First-principles data

According to DFT (r2SCAN), a neutral Mg-on-Al antisite in Mg3Ag4Al (R-3m) (32-atom cell, from the pure elements) has an E_f of -0.16 eV.
At the MS-PBEl level, Al4AuPdY2 (Amm2) shows a D(E) averaged from about 0.4 eV below to about 0.4 eV above E_F of 0.283 states/eV per atom.
At the DFT (r2SCAN) level, a tin-on-indium substitution (10-fold site) in AgIn3 (Pm-3m) (1 in 18) shows a ΔE_sub of 0.23 eV.
According to r2SCAN+rVV10, a tin-on-iron substitution in FeLiO8W2 (C2/c) (1 in 4) (remark: not the ground state; doubtful: it includes the strain energy of another functional's geometry) has a ΔE_sub of -0.35 eV.
According to DFT (LDA), a phosphorus-on-sulfur substitution (site 2 of 3) in ordered PbS0.5Te0.5 (P1) (1 in 6) (remark: doubtful: it includes the strain energy of another functional's geometry) has a ΔE_sub of 1.88 eV.
According to SevenNet-0 (machine-learned potential), CuGaHg2STe3 (Cm) has an arithmetic mean of the Voigt and Reuss shear moduli of 10.67 GPa, a modulus of elasticity (Hill average) of 29.36 GPa, a highest Γ-point phonon frequency of the simulation cell of 270.0 cm-1, a ΔH_mix relative to CuHg2GaS4 (I-42m) and CuHg2GaTe4 (I-42m) of 16.98 meV atom⁻¹, a ν_H of 0.375 and a v_L (polycrystal) of 2.845 km s⁻¹.
According to DFT (r2SCAN), ordered BaSe0.25Te0.75 (Cmmm) has a length of lattice vector a of 9.851 Å, a unit-cell edge length b of 13.92 Å, a length of lattice vector c of 4.919 Å, a D_calc of 4.978 g/cm³, a mean nearest-neighbour distance of 3.446 Å and a mean separation ⟨d⟩ between barium and its 6 closest neighbors of 3.481 Å.
At the DFT (LDA) level, a chlorine-on-tellurium substitution in I2Sr2Te (P-3m1) (1 in 7) (remark: doubtful: it includes the strain energy of another functional's geometry) shows a ΔE_sub of -0.08 eV.
At the EAM (force field) level, AgAl3Ni2 (P3m1) (remark: doubtful: it relaxed to a cell whose proportions differ from the given one's by over 8%) shows an incompressibility of 104 GPa.
At the hybrid DFT (HSE06) level, a boron-on-zinc substitution (site 1 of 2) in HgMgTe4Zn2 (I-4) (1 in 8) shows a calculated maximum gap around the Fermi energy of 1.287 eV and a calculated E_LUMO − E_HOMO of 0.000 eV.
According to hybrid DFT (HSE06), Co3Ge3Si (Cm) has a ΔE_f of 0.08 eV per atom.
According to DFT (r2SCAN), a neutral oxygen vacancy (5-fold site) in BaLi2MnO8V2 (P-3) (42-atom cell) (remark: doubtful: the run may have ended in a false, metastable or unconverged electronic or spin state) has a calculated maximum gap around the Fermi energy of 1.285 eV and a calculated E_LUMO − E_HOMO of 0.000 eV.
At the DFT (PBEsol) level, Mo4TaTi2W2 (C2/m) shows an incompressibility of 234 GPa.
According to hybrid DFT (HSE06), a neutral bromine vacancy (site 2 of 3) in ordered La2Br2.5Cl0.5 (C2/m) (30-atom cell, from the pure elements) (remark: doubtful: it includes the strain energy of another functional's geometry) has an E_f of 3.91 eV.
At the DFT (PBEsol) level, CaLa4N4 (I4/m) (remark: without LO-TO splitting) shows an ω_max(Γ) of 420 cm-1.
At the DFT (LDA) level, neutral gallium on the phosphorus site in Ca4GaP (P4/mmm) (24-atom cell, from the pure elements) (remark: doubtful: it includes the strain energy of another functional's geometry) shows an E_f of 2.36 eV.